Computed values

| compound | symmetry | system | method | remark | E_form [eV] |
|---|---|---|---|---|---|
| Nb4InC2O | P-6m2 | neutral Vac_In center, 32-site supercell, all Δμ = 0 relative to the elemental phases | r2SCAN | - | 1.74 |
| RbKAgP | P21/m | neutral Li interstitial, 32-atom cell, from the pure elements | PBEsol | doubtful | 1.26 |
| LaYSc6 | P-6m2 | neutral La_Sc center (site 2 of 2), 24-site supercell, all Δμ = 0 relative to the elemental phases | MS0 | doubtful: it includes the strain energy of another functional's geometry | 0.04 |
| Ge4SiC | I-4m2 | neutral Vac_C center, 30-site supercell, all Δμ = 0 relative to the elemental phases | AM05 | doubtful: it includes the strain energy of another functional's geometry | -1.18 |
| CdZn2STe2 | C222 | neutral Te vacancy, 24-atom cell, from the pure elements | r2SCAN+D4 | - | 2.14 |
| lithium titanium pyrophosphate (LiTiP2O7) | P21 | neutral Vac_O center (site 6 of 7), 44-site supercell, all Δμ = 0 relative to the elemental phases | PBEsol | - | 4.28 |
| Ag7Al | P-1 | neutral Vac_Ag center (site 4 of 4), Ag-rich limit, 24-atom supercell | HSE06 | doubtful: it includes the strain energy of another functional's geometry | 0.73 |
| NiAgIn4 | P4/mmm | neutral Ni_In center, 24-site supercell, all Δμ = 0 relative to the elemental phases | rMS-RPBEl | doubtful: it includes the strain energy of another functional's geometry | 1.19 |